OH-terminated amorphous SiO2 (4.1 OH nm⁻²), reaction O-[C5H13O2Si]* + MoF6 → O-MoF5* + [C5H13O2Si]F at a full inhibitor layer of trimethoxy(propyl)silane (bound by Si(nPr)(OMe)3 + H* → SiC5H13O2* + CH4O; 2.8 per nm²), 1.45 nm² of surface per supercell | rev-vdW-DF2//r²SCAN+rVV10 (remark: not checked against measurements; an unconfirmed saddle; one patch of a glass that a learned potential made; the slab has a lower form) | energy of the transition state with respect to the separated reactants 1.25 eV | ΔE‡ (from the adsorbed state) 1.45 eV